Calculated properties

According to HISS, the (0001) surface of Pt3Te8 (space group R-3) (3.6 Å film) (remark: doubtful) has a CBM depth below vacuum of 3.72 eV.
According to HSE, an Au2BaSiSe4(001) slab (space group I222) (thickness t = 8.2 Å) has a CBM depth below vacuum of 3.39 eV.
At the GGA-PBEsol level, the (100) surface of SrTe3 (space group P-421m) (7.8 Å film) shows a CBM depth below vacuum of 4.14 eV.
At the HISS level, a HoOH(110) slab (space group F-43m) (thickness t = 3.7 Å) shows a CBM depth below vacuum of 1.24 eV.